First-principles data

[PET-MAD-S 1.6 (machine-learned potential)] Zn5S4Te (R3m): bulk modulus = 68 GPa
[PBEsol] InBNP (P3m1): bulk modulus = 136 GPa
[PET-MAD-S 1.6+D3(BJ) (machine-learned potential)] Li2CdSnTe4 (I-4): bulk modulus = 27 GPa
[MACE-MPA-0 (machine-learned potential)] RbInO2 (R-3m): bulk modulus = 76 GPa
[PBEsol] MgCd3SSe3 (R3m): bulk modulus = 53 GPa
[rigid-ion Morse (force field)] SnSiO4 (P2/c): bulk modulus = 123 GPa
[PBEsol] Hf2Mn (I4/mmm): bulk modulus = 137 GPa
[MACE-MPA-0 (machine-learned potential)] Sr2Pd3In (R-3m): bulk modulus = 58 GPa
[r2SCAN] Hf3ZrO8 (I-42m): bulk modulus = 202 GPa
[MACE-MPA-0 (machine-learned potential)] Cd3Nb2O8 (C2/m): bulk modulus = 83 GPa
[rev-vdW-DF2] CdGa2SnAs4 (I-42m): bulk modulus = 53 GPa
[SevenNet-l3i5+D3(BJ) (machine-learned potential)] MgNb2O2F8 (C2/m): bulk modulus = 22 GPa
[SevenNet-l3i5 (machine-learned potential)] BaPtTe6 (P-1): bulk modulus = 9 GPa
[PBEsol] SrFe2Sb2 (P-3m1): bulk modulus = 60 GPa
[PBEsol] HfTiInAl (P4mm): bulk modulus = 112 GPa
[PBEsol] half-Heusler TiIrAs: bulk modulus = 187 GPa
[MACE-MPA-0 (machine-learned potential)] B4NPAs2 (Pm) (remark: doubtful: the cell is unstable against strain in DFT): bulk modulus = 171 GPa
[PBEsol] W2VMoC4 (R3m): bulk modulus = 363 GPa
[MACE-MPA-0 (machine-learned potential)] NbNi (Cmcm): bulk modulus = 172 GPa
[PET-OMAD-S (machine-learned potential)] WMo2Re (P4/mmm): bulk modulus = 295 GPa
[LDA] Al3PAsSb (P3m1): bulk modulus = 71 GPa
[PET-OMat-S (machine-learned potential)] Rb2SrIn (P4/mmm): bulk modulus = 7 GPa
[PBEsol] Mn2GaC (C2/m) (remark: doubtful: it relaxed to a cell whose proportions differ from the given one's by over 8%): bulk modulus = 183 GPa
[PBEsol] TiCu4Al (Cmmm): bulk modulus = 156 GPa